First-principles data

r²SCAN gives an O atom (bonded to 2 In and 1 Ga at 1.81 to 2.11 Å) (the lower in coupling of 2 such) in non-crystalline In–Ga–Zn oxide with [In]:[Ga]:[Zn] = 1:2:1 (defect-free, melt-quenched sample 2) (remark: such values missed their lab check; a learned potential made the glass) a ¹⁷O QCC (C_Q) of 5.03 MHz and a quadrupolar asymmetry of 0.15.

r²SCAN gives an O atom (bonded to 3 In; 3.67 Å from the defect) at an O vacancy holding two H (charge +2; as one H on metal and a hydroxyl; the missing O was bonded to 2 In, 1 Ga and 1 Zn; nearest metals Ga at 2.0 Å, In at 2.2 Å, Zn at 2.5 Å, In at 2.5 Å and Zn at 3.2 Å) in amorphous InGaZnO4 (a-InGaZnO4) (remark: such values missed their lab check; a learned potential made the glass) a ¹⁷O QCC (C_Q) of 5.45 MHz and a quadrupolar asymmetry of 0.44.

LAK on r²SCAN geometries gives an O atom (bonded to 2 In and 1 Ga; 3.14 Å from the defect) at interstitial H (charge -1; as H on metal; nearest metals In at 1.8 Å, Zn at 1.9 Å, In at 2.3 Å, Ga at 2.5 Å and Zn at 3.4 Å) in non-crystalline In–Ga–Zn oxide with [In]:[Ga]:[Zn] = 5:1:3 (remark: such values missed their lab check; a learned potential made the glass; usually not the lowest form at this charge) a ¹⁷O QCC (C_Q) of 5.16 MHz.

HSE06 on r²SCAN geometries gives an O atom (bonded to 1 In and 3 Zn; 2.82 Å from the defect) at interstitial H (charge -1; as a hydroxyl; nearest metals Zn at 2.1 Å, In at 2.4 Å, Zn at 2.5 Å, Zn at 2.6 Å and Zn at 2.9 Å) in non-crystalline In–Ga–Zn oxide with [In]:[Ga]:[Zn] = 5:1:6 (remark: such values missed their lab check; a learned potential made the glass; the structure isn't a minimum in HSE06; it may ionize in a larger cell; metals trap two of the electrons, and in HSE06 such forms are almost never as stable as charge +1; includes a lasting rearrangement of the glass) a ¹⁷O QCC (C_Q) of 2.73 MHz.

r²SCAN predicts that an O atom (bonded to 1 Ga and 2 Zn; to 1 In, 1 Ga and 2 Zn without the defect; 3.55 Å from the defect) at interstitial H (charge -1; as a hydroxyl; nearest metals Zn at 2.4 Å, Ga at 2.6 Å, Ga at 2.7 Å, Zn at 3.0 Å and Ga at 3.0 Å) in non-crystalline In–Ga–Zn oxide with [In]:[Ga]:[Zn] = 1:1:2 (remark: such values missed their lab check; a learned potential made the glass; metals trap two of the electrons, and in HSE06 such forms are almost never as stable as charge +1) has a ¹⁷O QCC (C_Q) of 3.58 MHz and a quadrupolar asymmetry of 0.89.

LAK on r²SCAN geometries gives an O atom (bonded to 3 In and 1 Zn; 3.10 Å from the defect) at an O vacancy holding two H (charge +2; as one H on metal and a hydroxyl; the missing O was bonded to 1 In and 3 Zn; nearest metals Zn at 1.9 Å, Zn at 1.9 Å, In at 2.4 Å, Zn at 2.5 Å and Zn at 3.0 Å) in a-InZnO (In:Zn = 1:3) (remark: such values missed their lab check; a learned potential made the glass) a ¹⁷O QCC (C_Q) of -2.14 MHz.

LAK on r²SCAN geometries predicts that an O atom (bonded to 3 Ga; 3.34 Å from the defect) at interstitial H (charge -1; as a hydroxyl; nearest metals Ga at 2.6 Å, Ga at 2.6 Å, Ga at 2.8 Å, Ga at 2.8 Å and Ga at 2.9 Å) in amorphous Ga2O3 (a-Ga2O3) (remark: such values missed their lab check; a learned potential made the glass; metals trap two of the electrons, and in HSE06 such forms are almost never as stable as charge +1) has a ¹⁷O QCC (C_Q) of 4.24 MHz.

r²SCAN predicts that an O atom (bonded to 4 Zn; 3.12 Å from the defect) at interstitial H (charge -1; as a hydroxyl; nearest metals Ga at 2.3 Å, Ga at 2.5 Å, Ga at 2.6 Å, Zn at 3.1 Å and Zn at 3.1 Å) in a-GaZnO (Ga:Zn = 1:2) (remark: such values missed their lab check; a learned potential made the glass; metals trap two of the electrons, and in HSE06 such forms are almost never as stable as charge +1) has a ¹⁷O QCC (C_Q) of 4.78 MHz and a quadrupolar asymmetry of 0.27.

LAK on r²SCAN geometries predicts that an O atom (bonded to 2 In and 2 Zn at 1.98 to 2.46 Å) in non-crystalline In–Ga–Zn oxide with [In]:[Ga]:[Zn] = 3:1:1 (defect-free, melt-quenched sample 1) (remark: such values missed their lab check; a learned potential made the glass) has a ¹⁷O QCC (C_Q) of -2.93 MHz.

r²SCAN predicts that an O atom (bonded to 2 In and 2 Zn at 1.95 to 2.22 Å) in non-crystalline In–Ga–Zn oxide with [In]:[Ga]:[Zn] = 3:1:2 (defect-free, melt-quenched sample 6) (remark: such values missed their lab check; a learned potential made the glass; the sign means little, as η is near 1) has a ¹⁷O QCC (C_Q) of 1.61 MHz and a quadrupolar asymmetry of 0.97.

r²SCAN with semicore states predicts that an O atom (bonded to 4 In at 2.07 to 2.36 Å) in amorphous In2O3 (a-In2O3) (defect-free, melt-quenched sample 2) (remark: such values missed their lab check; a learned potential made the glass) has a ¹⁷O QCC (C_Q) of 2.85 MHz.

LAK on r²SCAN geometries predicts that an O atom (bonded to 4 In at 2.08 to 2.48 Å) in non-crystalline In–Ga–Zn oxide with [In]:[Ga]:[Zn] = 10:1:1 (defect-free, melt-quenched sample 3) (remark: such values missed their lab check; a learned potential made the glass) has a ¹⁷O QCC (C_Q) of -2.93 MHz.

HSE06 on r²SCAN geometries gives an O atom (bonded to 3 In and 1 Ga; 3.17 Å from the defect) at interstitial H (charge -1; as H on metal; nearest metals In at 1.9 Å, In at 1.9 Å, Zn at 3.5 Å, Zn at 3.5 Å and In at 3.6 Å) in non-crystalline In–Ga–Zn oxide with [In]:[Ga]:[Zn] = 4:2:3 (remark: such values missed their lab check; a learned potential made the glass; usually not the lowest form at this charge; includes a lasting rearrangement of the glass) a ¹⁷O QCC (C_Q) of -1.97 MHz.

LAK on r²SCAN geometries gives an O atom (bonded to 3 In; 2.89 Å from the defect) at interstitial H (charge -1; as a hydroxyl; nearest metals Zn at 2.4 Å, Ga at 2.9 Å, In at 2.9 Å, In at 2.9 Å and In at 3.0 Å) in amorphous In-Ga-Zn oxide (In:Ga:Zn = 2:1:1) (remark: such values missed their lab check; a learned potential made the glass; it may ionize in a larger cell; metals trap two of the electrons, and in HSE06 such forms are almost never as stable as charge +1) a ¹⁷O QCC (C_Q) of 5.93 MHz.

r²SCAN gives an O atom (bonded to 1 In and 2 Zn; 3.69 Å from the defect) at interstitial H (charge -1; as a hydroxyl; nearest metals Zn at 2.4 Å, Zn at 2.4 Å, Ga at 3.1 Å, In at 3.4 Å and Ga at 3.4 Å) in non-crystalline In–Ga–Zn oxide with [In]:[Ga]:[Zn] = 1:1:4 (remark: such values missed their lab check; a learned potential made the glass; metals trap two of the electrons, and in HSE06 such forms are almost never as stable as charge +1) a ¹⁷O QCC (C_Q) of 4.72 MHz and a quadrupolar asymmetry of 0.57.

HSE06 on r²SCAN geometries predicts that an O atom (bonded to 2 In and 2 Zn; 3.41 Å from the defect) at interstitial H (charge -1; as H on metal; nearest metals Zn at 1.5 Å, Zn at 1.9 Å, Zn at 2.3 Å, In at 2.7 Å and Zn at 3.3 Å) in non-crystalline In–Ga–Zn oxide with [In]:[Ga]:[Zn] = 2:1:2 (remark: such values missed their lab check; a learned potential made the glass; usually not the lowest form at this charge; includes a lasting rearrangement of the glass) has a ¹⁷O QCC (C_Q) of -1.55 MHz.